We ran HSE12 on the (110) surface of NbTi (P4/mmm, tetragonal) (9.7 Å film) (remark: doubtful: it includes the strain energy of another functional's geometry) and found that its E_surf is 2.3 J/m².
When AgV₄S₈ (I4̄m2, tetragonal) is calculated with MACE-MPA-0 (machine-learned potential), the ΔEf is -0.8 eV atom⁻¹.
When V_Te⁰ in Cd₄MgS₃Te₂ (I4̄m2, tetragonal) (30-atom cell) is calculated with HLE16, the calculated max. energy gap near EF is 1.510 eV and the calculated gap between the highest occupied and lowest unoccupied levels is 1.510 eV.
When the (001) surface of SnCdK₂S₄ (I4̄2m, tetragonal) (16.8 Å film) is calculated with HSE, the calculated Eg (direct) is 1.062 eV.
When InAuMg (F4̄3m, cubic) is calculated with LDA (remark: doubtful: it includes the strain energy of another functional's geometry), the ΔEf is -0.4 eV atom⁻¹.
When a neutral Ag vacancy in AgCrTiS4 (I212121) (28-atom cell) is calculated with r²SCAN (remark: doubtful: the moment doesn't fit the electron count, so bands are partly filled on this k-mesh), the total magnetic moment per cell is 11.56 μB and the max. atomic spin moment ms is 2.900 μB.
We ran GGA-PBEsol on W_Ta in In₂TaTi₃C₂ (P3m1, trigonal) (1 in 4) and found that its substitution energy E_sub is 0.8 eV.
When the (100) surface of V₂Se₃ (P1̄, triclinic) (12.3 Å film) is calculated with r²SCAN (remark: not the ground state), the work function Φ is 4.9 eV.
We ran r²SCAN on Zn_Mo in layered hexagonal MoMgN₂ (1 in 8) (remark: doubtful: the moment doesn't fit the electron count, so bands are partly filled on this k-mesh) and found that its total magnetic moment per cell is 1.142 μB and its max. atomic spin moment ms is 0.222 μB.
We ran HSEsol on the (001) surface of Sr5Se4Te (I4/m) (12.6 Å film) and found that its VBM depth below vacuum is 5.1 eV.
We ran HSE on the (110) surface of ordered Sn₀.₅Ge₀.₅O₂ (I4₁md, tetragonal) (9.2 Å film) and found that its calculated Eg (direct) is 3.622 eV.
When Ga_Sn in SnInAg₆ (P6̄m2, hexagonal) (1 in 6) is calculated with PET-OMat-S (machine-learned potential), the substitution energy E_sub is 0.0 eV.
We ran PBEsol+DMFT on Mn_In in CsCl-type InPd (1 in 16) and found that its long-time d-shell moment in the paramagnet (maximum over sites) is 4.007 μB and its highest instantaneous on-site magnetic moment of the d electrons is 4.080 μB.
When Sn2Si5C2Ge5 (P1) is calculated with SOGGA, the DOS within ~0.4 eV of EF is 0.130 states/eV per atom.
We ran SCAN+rVV10 on Sb substituting for Ti in Cs2Ag2TiS4 (P42/mcm) (1 in 4) and found that its total magnetic moment per cell is 1 μB and its max. atomic spin moment ms is 0.139 μB.
When Cd_V in calcium metavanadate (C2/m, monoclinic) (1 in 6) is calculated with PBEsol+SOC, the total magnetic moment per cell is 2.999 μB, the max. atomic spin moment ms is 0.885 μB and the magnitude of the largest atomic orbital magnetic moment is 0.016 μB.